DFT results

According to PBEsol ΔSCF on r2SCAN+rVV10 geometries, a surface Ni atom (bonded to 6 Al and 4 Ni, and to C of the adsorbate; 0.1 Å above the adsorbate-free surface's top heavy atom) beside intact adsorbed CF2 on clean NiAl(110) (surface coverage 1.08 nm⁻²) (remark: its lab check passed, but had no case like this; at best metastable, as a reacted form is lower) has a Ni 2p3/2 core-electron binding energy (CEBE) from EF on a scale anchored to one measured line of 853.46 eV and a ΔEB(Ni 2p3/2) relative to the substrate line of 0.59 eV.